Simulation summary

orthorhombic Pd$_2$Al (Pnma, orthorhombic), substitutional gold impurity at the palladium site (site 2 of 2), 1/16 substitution by vdW-DF3-opt2 (remark: doubtful: it includes the strain energy of another functional's geometry) -> substitution energy 0.55 eV
tetragonal HfPt$_2$Si$_2$ (I4/mmm, tetragonal), (100) surface, 3.9 Å thick film by TASK -> calculated energy band gap 0.00 eV
Pt2AgGa2 (P4/mbm), (100) surface, 11.1 Å film by DFT-r2SCAN -> electron work function 4.94 eV
trigonal Hf$_2$CN$_4$ (P$\bar{3}$m1, trigonal) by DFT-PBEsol -> calculated minimum direct band gap 2.656 eV
Ba5Mg (C2/m) by DFT-PBEsol -> DOS within ~0.2 eV of E$_F$ 1.507 states/eV per atom, polycrystalline shear modulus in the Voigt-Reuss-Hill approximation 6.85 GPa, Hill-averaged Young's modulus 16.62 GPa, ν$_H$ 0.213, v$_L$ (polycrystal) 2.216 km s⁻¹, polycrystalline transverse sound velocity 1.339 km s⁻¹
NaLiO2 (P63/mmc), (11-20) surface, 6.6 Å film by WC -> ionization potential 3.36 eV
Ru5Rh2Al7 (P2/m), Co substituting for Rh, 1 in 4 by r2SCAN+rVV10 (remark: doubtful: it includes the strain energy of another functional's geometry) -> substitution energy 1.45 eV
Co3Al4 (C2/m) by DFT (LDA) -> calculated energy band gap 0.00 eV
Ta2NbVN4 (P-6m2), (11-20) surface, 7.2 Å film by DFT-PBEsol -> maximum local spin moment 0.815 μB
LaCrS3 (Pnma), (001) surface, 6.5 Å film by optB88-vdW -> magnetization M 0.60 Bohr magnetons per atom
hexagonal YH$_3$O$_3$, (0001) surface, 5.2 Å thick film by vdW-DF-cx -> electron affinity χ 1.32 eV
tetragonal VTaO$_4$ (I$\bar{4}$m2, tetragonal), neutral vanadium-site vacancy, cell size N$_{atoms}$ = 30 by DFT-r2SCAN -> DOS within ~0.4 eV of E$_F$ 0.107 states/eV per atom, spin polarisation of the electronic states near the Fermi level 99.60 %, total spin magnetic moment of the cell 5 μB, maximum local spin moment 1.064 μB
orthorhombic CuPSe (Pnma, orthorhombic) by DFT-r2SCAN -> lattice parameter a 11.51 Å, cell parameter along the b axis 3.735 Å, c 5.401 Å, volumetric mass density 4.965 g cm⁻³, average nearest-neighbor distance ⟨d$_{NN}$⟩ 2.227 Å, shortest interatomic distance 2.195 Å
orthorhombic ordered Mg$_{0.5}$Cd$_{0.5}$Te (Pmc2$_1$, orthorhombic), substitutional zinc impurity at the magnesium site, 1/8 substitution by DD-RSH-CAM -> calculated largest energy gap near the Fermi level 2.782 eV, calculated HOMO-LUMO energy gap ΔE$_{HL}$ 2.782 eV
delta-Pd2Al3 (P-3m1), (11-20) surface, 6.3 Å film by DFT (LDA) -> calculated energy band gap 0.00 eV
hexagonal MnFe$_3$ (P6$_3$/mmc, hexagonal), (0001) surface, 3.9 Å thick film by DFT-HSE06 -> magnetization M 3.27 Bohr magnetons per atom